Computed values

## Zn-Mo co-doped wurtzite AlN with 12.5% Zn and 4.17% Mo on the cation sites, zero stress, one Al$_{40}$Zn$_{6}$Mo$_{2}$N$_{48}$ special quasirandom structure (SQS), single-domain
r2SCAN+rVV10 results
remark: the gap is narrow, which makes responses unsure
clamped-ion piezoelectric constant e33: -0.53 C/m²
internal-strain part of the piezoelectric constant e33: 2.11 C/m²
clamped-ion elastic constant C33: 449 GPa

## wurtzite-structure AlN with 41.7% of its cation sites occupied by Sc, (0001) film, equibiaxial strain 0%, one SQS realization (Al$_{28}$Sc$_{20}$N$_{48}$), single polarization domain
r2SCAN+rVV10 results
remark: functionals disagree widely
clamped-ion piezoelectric constant e33: -0.50 C/m²
internal-strain part of the piezoelectric constant e33: 3.38 C/m²

## wurtzite GaN with Sc on 33.3% of the cation sites, (0001) film at -3% biaxial strain, one quasi-random Ga32Sc16N48 cell, single domain
r2SCAN+rVV10 results
clamped-ion piezoelectric constant e33: -1.06 C/m²
internal-strain part of the piezoelectric constant e33: 1.86 C/m²
clamped-ion elastic constant C33: 400 GPa

## wurtzite-structure GaN with 16.7% of its cation sites occupied by Gd, (0001) film, equibiaxial strain +2%, one SQS realization (Ga$_{40}$Gd$_{8}$N$_{48}$), single polarization domain
r2SCAN+rVV10 results
clamped-ion piezoelectric constant e33: -0.79 C/m²
internal-strain part of the piezoelectric constant e33: 2.37 C/m²
clamped-ion elastic constant C33: 369 GPa

## polar orthorhombic (Pca21) HfO2 with Ba on 3.12% of the cation sites and compensating vacancies on 1.56% of the O sites, (001) film at +2% biaxial strain, one quasi-random Hf31BaO63 cell, single domain, axis 1 the long one and 3 along the polarization as counted from fluorite
r2SCAN+rVV10 results
clamped-ion piezoelectric constant e33: 0.54 C/m²
internal-strain part of the piezoelectric constant e33: -2.63 C/m²
clamped-ion elastic constant C33: 421 GPa

## wurtzite-structure Al$_{0.75}$Sc$_{0.25}$N with 16.7% of its cation sites occupied by Ga, (0001) film, equibiaxial strain -3%, one SQS realization (Al$_{28}$Sc$_{12}$Ga$_{8}$N$_{48}$), single polarization domain
r2SCAN+rVV10 results
clamped-ion piezoelectric constant e33: -0.78 C/m²
internal-strain part of the piezoelectric constant e33: 1.98 C/m²
clamped-ion elastic constant C33: 441 GPa

## wurtzite-structure GaN with 16.7% of its cation sites occupied by Yb, zero stress, one Ga$_{40}$Yb$_{8}$N$_{48}$ special quasirandom structure (SQS), single-domain
r2SCAN+rVV10 results
clamped-ion piezoelectric constant e33: -0.85 C/m²
internal-strain part of the piezoelectric constant e33: 2.16 C/m²
clamped-ion elastic constant C33: 398 GPa

## Lu-substituted polar orthorhombic HfO$_{2}$ with Lu on 12.5% of cation sites and 3.12% of the O sites vacant to compensate it, fully relaxed, one Hf$_{28}$Lu$_{4}$O$_{62}$ special quasirandom structure (SQS), single-domain, x_1 along the long axis and x_3 along P, with P referenced to fluorite
r2SCAN+rVV10 results
clamped-ion piezoelectric constant e33: 0.50 C/m²
internal-strain part of the piezoelectric constant e33: -1.14 C/m²
clamped-ion elastic constant C33: 439 GPa

## polar orthorhombic (Pca21) HfO$_{2}$ with Si on 6.25% of the cation sites, fully relaxed, one Hf$_{30}$Si$_{2}$O$_{64}$ special quasirandom structure (SQS), single-domain, x_1 along the long axis and x_3 along P, with P referenced to fluorite
r2SCAN+rVV10 results
clamped-ion piezoelectric constant e33: 0.52 C/m²
internal-strain part of the piezoelectric constant e33: -2.45 C/m²
clamped-ion elastic constant C33: 467 GPa

## wurtzite-structure Al$_{0.75}$Sc$_{0.25}$N with 8.33% of its cation sites occupied by B, (0001) film, equibiaxial strain -2%, one SQS realization (Al$_{32}$Sc$_{12}$B$_{4}$N$_{48}$), single polarization domain
r2SCAN+rVV10 results
clamped-ion piezoelectric constant e33: -0.64 C/m²
internal-strain part of the piezoelectric constant e33: 2.35 C/m²
clamped-ion elastic constant C33: 445 GPa

## wurtzite-structure ZnO with 8.33% of its cation sites occupied by Ca, (0001) film, equibiaxial strain 0%, one SQS realization (Zn$_{44}$Ca$_{4}$O$_{48}$), single polarization domain
r2SCAN+rVV10 results
clamped-ion piezoelectric constant e33: -0.64 C/m²
internal-strain part of the piezoelectric constant e33: 2.15 C/m²
clamped-ion elastic constant C33: 290 GPa

## Al-substituted polar orthorhombic Hf$_{0.5}$Zr$_{0.5}$O$_{2}$ with Al on 6.25% of cation sites and 1.56% of the O sites vacant to compensate it, (001) film with ε$_{xx}$ = ε$_{yy}$ = +1% in the film plane, one quasirandom Hf$_{15}$Zr$_{15}$Al$_{2}$O$_{63}$ supercell, monodomain, index 1 for the long axis, index 3 for the polarization direction relative to fluorite
r2SCAN+rVV10 results
clamped-ion piezoelectric constant e33: 0.53 C/m²
internal-strain part of the piezoelectric constant e33: -2.01 C/m²
clamped-ion elastic constant C33: 436 GPa

## w-AlN with 4.17% of the anion sites occupied by C and 4.17% by O, variable-cell relaxation to zero stress, Al$_{48}$C$_{2}$N$_{44}$O$_{2}$ supercell, single-domain state
r2SCAN+rVV10 results
clamped-ion piezoelectric constant e33: -0.42 C/m²
internal-strain part of the piezoelectric constant e33: 2.01 C/m²
clamped-ion elastic constant C33: 463 GPa

## polar orthorhombic (Pca21) ZrO2 with Y on 12.5% of the cation sites and compensating vacancies on 3.12% of the O sites, (001) film at +2% biaxial strain, one quasi-random Zr28Y4O62 cell, single domain, axis 1 the long one and 3 along the polarization as counted from fluorite
r2SCAN+rVV10 results
remark: a more distorted form of the stress-free polar phase is lower
clamped-ion piezoelectric constant e33: 0.50 C/m²
internal-strain part of the piezoelectric constant e33: -2.22 C/m²
clamped-ion elastic constant C33: 389 GPa

## wurtzite-structure Al$_{0.75}$Sc$_{0.25}$N with 8.33% of its cation sites occupied by La, (0001) film, equibiaxial strain -1%, one SQS realization (Al$_{32}$Sc$_{12}$La$_{4}$N$_{48}$), single polarization domain
r2SCAN+rVV10 results
clamped-ion piezoelectric constant e33: -0.62 C/m²
internal-strain part of the piezoelectric constant e33: 2.70 C/m²
clamped-ion elastic constant C33: 374 GPa

## Y-substituted polar orthorhombic ZrO$_{2}$ with Y on 6.25% of cation sites and 1.56% of the O sites vacant to compensate it, (111) film with ε$_{xx}$ = ε$_{yy}$ = +2% in the film plane, one quasirandom Zr$_{30}$Y$_{2}$O$_{63}$ supercell, monodomain, index 1 for the long axis, index 3 for the polarization direction relative to fluorite
r2SCAN+rVV10 results
clamped-ion piezoelectric constant e33: 0.57 C/m²
internal-strain part of the piezoelectric constant e33: -2.01 C/m²
clamped-ion elastic constant C33: 404 GPa